## amorphous Ga-Zn oxide (Ga:Zn = 1:1), O atom (neighbours Ga at 1.85 Å (which has 4 O), Zn at 1.87 Å (4 O), Zn at 1.94 Å (4 O); 2.51 Å from the defect) at interstitial H (charge 0; as H on metal; nearest metals Zn at 1.8 Å, Zn at 1.9 Å, Zn at 3.0 Å, Ga at 3.2 Å and Zn at 3.3 Å)
r2SCAN results
remark: a learned potential made the glass; the structure isn't a minimum in HSE06; this form is never the stable one in HSE06
A_iso(¹⁷O): -28.3 MHz
smallest-magnitude ¹⁷O A-tensor principal component: -8.3 MHz
¹⁷O hyperfine coupling Ayy (intermediate-magnitude principal value): -8.6 MHz
¹⁷O HFC tensor principal value of greatest magnitude: -67.9 MHz

## polar orthorhombic HfO2 (Pca2₁) with N on 3.12% of anion sites, charge-compensated by vacancies on 1.56% of O sites, monodomain (111) epilayer, biaxial strain ε∥ = +2%, Hf32O61N2 cell, longest lattice axis as 1, direction of P from the fluorite parent as 3
r2SCAN+rVV10 results
remark: not checked against measurements
piezoelectric stress coefficient e33: -1.19 C/m2
piezoelectric stress coefficient e31: -2.27 C/m2
piezoelectric stress coefficient e32: -1.51 C/m2
piezoelectric stress coefficient e15: -0.40 C/m2
piezoelectric stress coefficient e24: 0.57 C/m2

## initially unpassivated platinum (111) surface with oxygen adsorbed to an areal density of 15.0 atoms/nm², cell area 0.80 nm²
r2SCAN+rVV10 results
remark: a rebuilt layer, which a real surface needn't reach; from a provisional projection; r2SCAN+rVV10's magnetism here may be an artefact
mean ICOHP per O-Pt bond, added O with 3 Pt neighbors: -3.32 eV
mean BO(O–Pt) by ICOBI, added O bonded to 3 Pt: 0.45

## GaAs:Cd (F-43m, [Cd] = 1.4×10²¹ cm⁻³, 6.25% of the Ga sublattice), neutral dopants on a regular lattice, r2SCAN cell of the dopant-free crystal
r2SCAN results
remark: not checked against measurements
spin-orbit-induced change in the band-filling energy Ev − EF of the undoped host at equivalent rigid-band hole doping: 0.102 eV

## pristine a-InGaZnO4 after substitution of S for 1.7 O/nm², cell area 1.16 nm²
HSE06//r2SCAN+rVV10 results
remark: one patch of a glass that a learned potential made
highest occupied state of the slab's upper half relative to the vacuum level: -7.58 eV
vacuum-referenced CBM projected on the upper half of the slab: -5.04 eV

## α-cristobalite SiO2(101) at a single-silanol coverage of 4.9 groups/nm², etch step (*O)3Si(OCH3) + HCl(g) → (*O)3SiCl + CH3OH(g) (HCl replacing OCH3), in-plane cell area of 1.63 nm²
rev-vdW-DF2//r2SCAN+rVV10 results
remark: not checked against measurements
E_ads of the reactant (negative if bound): -0.45 eV
overall reaction energy (isolated reactants to isolated products): 0.24 eV
reaction energy from separated reactants to adsorbed products: -0.05 eV
E_des of the gaseous product: 0.28 eV

## NbC in Fm-3m, #225, tungsten diffusion by exchange with a vacancy, Nb-site substitutional–vacancy pair, vacancy also on the Nb site
RPBE on r2SCAN geometries results
remark: not checked against measurements; the ideal crystal is unstable in this method
solute–vacancy binding energy (positive = attractive): 0.23 eV

## NH2/NH3-terminated AlN(0001), with NH2 on 3/4 and NH3 on 1/4 of the topmost Al atoms, reaction Ru(acac)2(CO)2 → Ru(acac)2(CO)* + CO (Ru(acac)2(CO)2 = bis(acetylacetonato)dicarbonylruthenium), lateral cell area 1.00 nm², under 10 Pa of gas
transition-state theory on HSE06-D3(BJ)//r2SCAN+rVV10 results
remark: r2SCAN+rVV10 missed its lab check on sticking probabilities; crowded by its periodic images; the polar slab has an unscreened field; with estimated vibrations
log₁₀ of the net reaction rate per surface site (s⁻¹) at 150 °C, side reactions ignored: -18.4
log₁₀ of the net reaction rate per surface site (s⁻¹) at 250 °C, side reactions ignored: -15.7
log₁₀ of the net reaction rate per surface site (s⁻¹) at 350 °C, side reactions ignored: -13.9
log₁₀ of the net reaction rate per surface site (s⁻¹) at 450 °C, side reactions ignored: -12.5

## clean NiSi(010) surface (indexed in Pnma with b as the shortest axis), intact adsorbed CO2, adsorption density 0.89 nm⁻²
r2SCAN on r2SCAN+rVV10 geometries results
remark: the thin slab distorts; the surface is metastable, as it has a lower form
work function Φ of the adsorbate/substrate system: 5.41 eV

## gaseous TiFCl, name: chlorofluorotitanium
ωB97X-D3(BJ) results
Hirshfeld partial charge on titanium: 0.56 e
Hirshfeld partial charge on fluorine: -0.30 e
Hirshfeld partial charge on chlorine: -0.26 e
spin population (Hirshfeld) of the titanium atom: 1.97
spin population (Hirshfeld) of the fluorine atom: 0.02
spin population (Hirshfeld) of the chlorine atom: 0.02

## dissociation of adsorbed C2H2 into 2 adsorbed CH on the Si-terminated tetragonal MoSi2(112) surface
optB88-vdW//rev-vdW-DF2 results
remark: the same calculation in rev-vdW-DF2 missed its lab check; the surface itself rearranges
forward barrier Ea,fwd, referenced to the adsorbed reactant: 1.07 eV
transition-state energy relative to the gas-phase reactant: -1.16 eV

## the gas-phase dissociation AlEt2 → AlEt + C2H5
PBE0-D3(BJ)//ωB97X-D3(BJ) results
remark: not checked against measurements
D_0: 1.74 eV

## CHCC* on Cu(111)
rev-vdW-DF2 results
smallest bond length between C of the adsorbate and Cu of the surface: 1.94 Å
max. C-C bond length (adsorbate): 1.36 Å
C–H bond length in the adsorbate: 1.09 Å

## Li in place of Zn at the 180° domain wall on (10-10) in wurtzite ZnO, the zigzag inversion boundary IDB*, charge -1, one defect per 101 Å² of wall
PBEsol on r2SCAN+rVV10 geometries results
remark: not checked against measurements; uncorrected for its images' field, which can attract the wall
defect binding energy at the domain wall, where positive values favor binding: 0.060 eV
absolute energy difference between the two domains: 0.000 eV

## Si32P4O74 model of phosphosilicate glass with one phosphorus atom per eight silicon atoms, reaction P-O + H2O → P-OH + H-O of one molecule with one P-O bond, attack at the P of one PO4 unit, 1.59 Å bond taken as typical, leaving O shared by 2 P with a bridging angle of 133°
r2SCAN on r2SCAN+rVV10 geometries results
remark: the same calculation in r2SCAN+rVV10 missed its lab check on reaction energies; the glass is a bond-switching model
product-state energy with the free molecule plus empty glass as the zero of energy (negative = more stable): 0.02 eV

## CoSi2(111) (bare, Si-Co-Si termination), C atom (bonded to H, 2 C and Zr; one of 5 alike) of intact adsorbed ZrCp(NMe2)3, adsorption density 0.91 nm⁻²
r2SCAN ΔSCF on r2SCAN+rVV10 geometries results
remark: not checked against measurements; the hole is probably overscreened in this small cell; a charge-transfer final state, so the main line may lie higher
core-level C 1s binding-energy shift (relative to C bonded to H, 2 C and Zr in gaseous ZrCp(NMe2)3, after adding the adsorbate-free surface's work function): 0.52 eV
final-state (screening) part of the C 1s shift (relative to C bonded to H, 2 C and Zr in gaseous ZrCp(NMe2)3, after adding the adsorbate-free surface's work function): -1.61 eV